Calculated properties

Task: estimate the r2SCAN+rVV10 result for the (012) surface of MnKCl3 (Pnma).
Answer: specific surface energy 0.4 J/m2